DFT results

ZrRuSb (space group F4̄3m) | r²SCAN | Fermi velocity 3.27 10⁵ m/s
YRuB₂ (space group Pnma) | r²SCAN | Fermi velocity 1.77 10⁵ m/s
Th₃Ir (space group I4̄2m) | r²SCAN | Fermi velocity 2.18 10⁵ m/s
Y₅Ir₂ (space group C2/c) | r²SCAN | Fermi velocity 1.88 10⁵ m/s
Sc₅Sn₃ (space group P6₃/mcm) | r²SCAN | Fermi velocity 1.94 10⁵ m/s
Y2Re2C3 (space group C2/m) | r²SCAN | Fermi velocity 4.22 10⁵ m/s
LaRuSn (space group Pnma) | r²SCAN | Fermi velocity 3.11 10⁵ m/s